Simulation summary

Within PBE0-D3(BJ)//ωB97X-D3(BJ), the gas-phase bond fission of SiCl(NH2)2 yielding Si(NH2)2 + Cl (remark: not checked against measurements) is found to have a D_0 of 2.91 eV.

Within transition-state theory on rev-vdW-DF2//r²SCAN+rVV10, the reaction [C5H7O2]* + Hf(NMe2)4 → NMe2* + [C5H7O2]Hf(NMe2)3* (Hf(NMe2)4 = tetrakis(dimethylamido)hafnium) at a full inhibitor layer of acetylacetone (enol) (bound by Hacac → C5H7O2* + ½ H2; 2.7 per nm²) on clean (110) surface of tungsten (1.48 nm² cell, gas at 10 Pa) (remark: not checked against measurements; from a constrained structure, not a true saddle; the final products' energy is unknown; with estimated vibrations) is found to have a lg(r_net / s⁻¹) per site, competing pathways excluded, T = 150 °C of -36.9, a lg(r_net / s⁻¹) per site, competing pathways excluded, T = 250 °C of -31.2 and a lg(r_net / s⁻¹) per site, competing pathways excluded, T = 350 °C of -27.2.

InAs (space group F-43m) doped with 5.6×10²⁰ cm⁻³ B occupying 3.12% of the In sublattice (periodic array of neutral dopants, at the undoped r2SCAN+rVV10 lattice, no spin-orbit coupling) was studied in LAK on r²SCAN geometries (remark: not checked against measurements), where its doped-to-undoped conduction band velocity ratio at the filling level for one electron per dopant, corrected for supercell band folding equals 0.93, its spectral weight of the unfolded conduction band at the level corresponding to one electron per dopant equals 73 %, its B character of the conduction band at the Fermi level corresponding to one electron per dopant equals 2.1 % and its projected weight of the undoped conduction band on the atom to be replaced, at the level one electron per dopant would reach equals 1.9 %.

A carbon vacancy neighboring a germanium-for-silicon substitution in 4H-carborundum (4H polytype, charge +1, spin 1/2, on the hexagonal site of Si and the quasi-cubic site of C, about Cs symmetry, nucleus: Si with 4 C at 1.87 to 1.88 Å, 3.07 Å from the atom with the most spin) was studied in r²SCAN on HSE06 geometries, where its net unpaired spin inside the atomic Voronoi polyhedron equals 0.006 electrons.

Within r²SCAN+rVV10, the 180° domain wall on (10-10) in wurtzite Al0.741Zn0.130Hf0.130N (the zigzag inversion boundary IDB*, one random arrangement of 216 sites) (remark: not checked against measurements) is found to have a domain wall formation energy (DWE) of 188 mJ/m² and a mean Eb for domain wall motion by one step, wall kept flat of 367 mJ/m².

CH3C(CH)CH2 adsorbed on the Ru(10-15) surface was studied in rev-vdW-DF2, where its sum of net atomic Bader charges over the adsorbate equals -0.57 e, its ΔΦ_ads at an area of 1.35 nm² per adsorbate equals -0.52 eV and its wavenumber of the stiffest harmonic adsorbate mode equals 3025 cm^-1.

Within PBEsol on rescaled r²SCAN geometries (VASP), interstitial He at the (111) extrinsic stacking fault in Si (elemental silicon) (#227) (charge 0) (remark: not checked against measurements) is found to have a segregation energy at the most favorable site in or next to the fault (negative if bound) of -0.298 eV.

An In atom (bonded to 5 O; 3.90 Å from the defect) at an O vacancy holding two H (charge +2; as one H on metal and a hydroxyl; the missing O was bonded to 2 In and 2 Zn; nearest metals In at 2.0 Å, Zn at 2.2 Å, In at 2.4 Å, Zn at 2.7 Å and Zn at 3.1 Å) in amorphous In-Ga-Zn-O (In:Ga:Zn = 3:1:1) was studied in LAK on r²SCAN geometries (remark: such values missed their lab check, which had only other elements; a learned potential made the glass), where its ¹¹⁵In NMR quadrupolar coupling parameter C_Q equals 291 MHz.